Calculated properties

At the PBEsol level, the (1 0 0) surface of Co2GeSi (space group P21) (9.0 Å thick film) shows a surface energy of 1.76 J/m2.
According to PBEsol, the (1 1 0) surface of Hf2RuNi (space group P4/mmm) (4.5 Å thick film) has a surface energy of 1.88 J/m2.